Simulation summary

Q: What does r2SCAN give for CoAu5Al2Bi2 [P3m1]?
A: The density of states N(E) averaged over approximately EF ± 0.2 eV is 0.415 states/eV per atom.

Q: What does PBEsol give for Rh3IrAl4 [P4/mmm] (at 10 GPa)?
A: The density of states N(E) averaged over approximately EF ± 0.2 eV is 0.264 states/eV per atom.

Task: estimate the r2SCAN result for HfIrPd [Cmcm].
Answer: density of states N(E) averaged over approximately EF ± 0.2 eV 0.530 states/eV per atom, arithmetic mean of the Voigt and Reuss shear moduli 60.36 GPa, Young's modulus E in the Hill approximation 165.2 GPa, ν (Hill average) 0.368, longitudinal wave speed cL in a polycrystal 4.297 km s⁻¹ and vt (polycrystal) 1.963 km s⁻¹

Task: estimate the r²SCAN+rVV10 result for TiNb3CN3 [P3m1] (+1.6% biaxial strain in the (0001) plane, other dimensions held).
Answer: density of states N(E) averaged over approximately EF ± 0.2 eV 0.440 states/eV per atom

Q: What does WC give for TaAu [Cmme]?
A: The density of states N(E) averaged over approximately EF ± 0.2 eV is 0.704 states/eV per atom and the average Fermi velocity is 4.826 10⁵ m/s.

Task: estimate the PBEsol result for Y3Au2Ag3 [P-62m] (+1% uniaxial strain along [11-20]).
Answer: density of states N(E) averaged over approximately EF ± 0.2 eV 0.601 states/eV per atom, elastic strain energy 0.517 meV atom⁻¹ and uniaxial stress σ (positive in tension) 0.859 GPa

Q: What does WC give for Nb4C3P [R-3m]?
A: The density of states N(E) averaged over approximately EF ± 0.2 eV is 0.438 states/eV per atom.

Task: estimate the WC result for TiNb4 [I4/m].
Answer: density of states N(E) averaged over approximately EF ± 0.2 eV 1.603 states/eV per atom

Q: What does PBEsol give for Hf6RuRh [I4/mmm]?
A: The density of states N(E) averaged over approximately EF ± 0.2 eV is 1.010 states/eV per atom, the arithmetic mean of the Voigt and Reuss shear moduli is 60.60 GPa, the Young's modulus E in the Hill approximation is 158.9 GPa, the elastic stiffness coefficient c11 is 220.3 GPa, the elastic stiffness coefficient c12 is 109.6 GPa and the elastic stiffness coefficient c13 is 105.9 GPa.

Q: What does PBEsol give for RhAl7 [P-6m2] (at 10 GPa)?
A: The density of states N(E) averaged over approximately EF ± 0.2 eV is 0.338 states/eV per atom.

Task: estimate the vdW-DF-cx result for 211 MAX phase vanadium aluminum carbide.
Answer: density of states N(E) averaged over approximately EF ± 0.2 eV 0.556 states/eV per atom

Q: What does MS1 give for PtZn7Cd [Fmm2]?
A: The density of states N(E) averaged over approximately EF ± 0.2 eV is 0.247 states/eV per atom.

Task: estimate the PBEsol result for Ti2Mo5Co [Pmmm] (+3% uniaxial strain along [100], other dimensions held).
Answer: density of states N(E) averaged over approximately EF ± 0.2 eV 0.797 states/eV per atom, spin polarization ratio near the Fermi energy 10.38 %, maximum spin magnetic moment on a single atom 0.936 Bohr magnetons, elastic strain energy 14.58 meV atom⁻¹ and uniaxial stress σ (positive in tension) 10.18 GPa

Task: estimate the r2SCAN result for Nb5MoCo4 [P4/mmm] (-1.5% biaxial strain in the (001) plane, other dimensions held).
Answer: density of states N(E) averaged over approximately EF ± 0.2 eV 1.066 states/eV per atom, elastic strain energy 11.76 meV atom⁻¹ and average in-plane stress (tensile positive) -8.290 GPa

Q: What does PBEsol give for Ni3CuAl4 [P2/m]?
A: The density of states N(E) averaged over approximately EF ± 0.2 eV is 0.326 states/eV per atom.

Task: estimate the SOGGA result for NaAuTe2 [C2/m] (+2% biaxial strain in the (001) plane, other dimensions held).
Answer: density of states N(E) averaged over approximately EF ± 0.2 eV 0.188 states/eV per atom, average Fermi velocity 8.145 10⁵ m/s, elastic strain energy 5.812 meV atom⁻¹ and average in-plane stress (tensile positive) 1.503 GPa

Q: What does LDA give for Ba4Pd [Fdd2]?
A: The density of states N(E) averaged over approximately EF ± 0.2 eV is 0.750 states/eV per atom.

Task: estimate the LDA result for Ta2MoSe4Te2 [P3m1].
Answer: density of states N(E) averaged over approximately EF ± 0.2 eV 0.630 states/eV per atom

Task: estimate the PBEsol result for LaZn2GeC [Cmcm] (+1.6% biaxial strain in the (001) plane).
Answer: density of states N(E) averaged over approximately EF ± 0.2 eV 0.406 states/eV per atom, elastic strain energy 3.968 meV atom⁻¹ and average in-plane stress (tensile positive) 2.327 GPa

Q: What does PBEsol give for TbCuAs2 [P4/nmm] (+1.5% biaxial strain in the (001) plane, other dimensions held)?
A: The density of states N(E) averaged over approximately EF ± 0.2 eV is 1.967 states/eV per atom, the spin polarization ratio near the Fermi energy is -84.22 %, the maximum spin magnetic moment on a single atom is 5.911 Bohr magnetons, the elastic strain energy is 6.051 meV atom⁻¹ and the average in-plane stress (tensile positive) is 3.312 GPa.

Task: estimate the r²SCAN+SOC result for MgMnAu2 [Fm-3m].
Answer: density of states N(E) averaged over approximately EF ± 0.2 eV 0.354 states/eV per atom, maximum spin magnetic moment on a single atom 4.146 Bohr magnetons and maximum on-site orbital magnetic moment (absolute value) 0.024 Bohr magnetons

Q: What does vdW-DF-cx give for Au5Zn4Sn [P4/mmm] (remark: doubtful)?
A: The density of states N(E) averaged over approximately EF ± 0.2 eV is 0.271 states/eV per atom.

Task: estimate the r2SCAN result for IrCoAl2 [P4/mmm] (+3% biaxial strain in the (001) plane, other dimensions held).
Answer: density of states N(E) averaged over approximately EF ± 0.2 eV 0.221 states/eV per atom, average Fermi velocity 6.269 10⁵ m/s, spin polarization ratio near the Fermi energy 26.93 %, maximum spin magnetic moment on a single atom 0.701 Bohr magnetons and average in-plane stress (tensile positive) 13.21 GPa

Task: estimate the r²SCAN+D3(BJ) result for VPd6In [P4/mmm].
Answer: density of states N(E) averaged over approximately EF ± 0.2 eV 0.604 states/eV per atom, spin polarization ratio near the Fermi energy 39.04 % and maximum spin magnetic moment on a single atom 1.459 Bohr magnetons